First-principles data

Within r²SCAN, a rocksalt CsI(001) slab (11.4 Å thick film) is found to have a conduction band minimum below the vacuum level of 1.06 eV. In the lab, CsI (Pm-3m) shows an electron affinity of 0.1 eV.
Within r²SCAN, a sheet of Sc2Sb2Se3Te3 (remark: doubtful) is found to have a conduction band minimum below the vacuum level of 4.60 eV.